{"compound": "InTe", "space_group": "P6₃/mmc, #194", "system": "ultrathin sheet, 3 layers", "method": "MACE-MPA-0+D3(BJ) (machine-learned potential)", "cleavage energy [J m-2]": 0.29}
{"compound": "AlGaInAs₃", "space_group": "Imm2, #44", "method": "PET-OMat-S (machine-learned potential)", "B_0 [GPa]": 58}
{"compound": "W2MoReS8", "space_group": "Pmm2", "method": "PBE+D3(BJ)", "average DOS within approximately ±0.4 eV of the Fermi level [states/eV per atom]": 0.232}
{"compound": "Ti₂CSi", "space_group": "Pmc2₁, #26", "method": "GGA-PBEsol", "length of lattice vector a [Å]": 3.166, "lattice parameter b [Å]": 4.684, "unit-cell edge length c [Å]": 6.261, "theoretical density [g cm⁻³]": 4.859, "nearest-neighbor distance averaged over all atoms [Å]": 2.186, "closest atom–atom distance [Å]": 2.036}
{"compound": "PdTa₂S₆", "space_group": "C2/m, #12", "system": "ultrathin sheet, 1 layer", "method": "PBE+D3(BJ)", "E_f [eV/atom]": -0.85}
{"compound": "wurtzite ZnSe", "space_group": "P63mc", "system": "(11-20) surface, 4.0 Å film", "method": "PBE0@PBE", "calculated lowest direct band-gap energy E_dir [eV]": 4.494, "experimental value": "bulk ZnSe (wurtzite, P63mc): band gap = 2.8 eV"}
{"compound": "ordered Si₀.₅Ge₀.₅", "space_group": "P-3m1, #164", "system": "point defect Pb_Ge (next to 4 Si), 1 in 16", "method": "DFT-LDA", "substitution energy [eV]": 1.41}
{"compound": "In₃PAsSb", "space_group": "Imm2, #44", "method": "HSE", "calculated lowest direct band-gap energy E_dir [eV]": 0.436}
{"compound": "K2TaBiO6", "space_group": "Fm-3m", "method": "HSE06@PBE", "calculated bandgap energy [eV]": 1.91}
{"compound": "HfCo₂Si₂", "space_group": "I4/mmm, #139", "system": "(1 0 0) slab, 3.7 Å film", "method": "MACE-MPA-0 (machine-learned potential)", "surface formation energy [J m-2]": 2.35}
{"compound": "ordered Mg₀.₅Zn₀.₅O", "space_group": "P-6m2, #187", "system": "point defect N_O (next to 3 Mg and 2 Zn), 25% N", "method": "r²SCAN", "total spin magnetic moment of the cell [Bohr magnetons]": 1}
{"compound": "Zr₂HfCN₂", "space_group": "Immm, #71", "system": "(0 0 1) slab, 9.8 Å film", "method": "revPBE", "remark": "doubtful: it includes the strain energy of another functional's geometry", "surface formation energy [J m-2]": 2.12}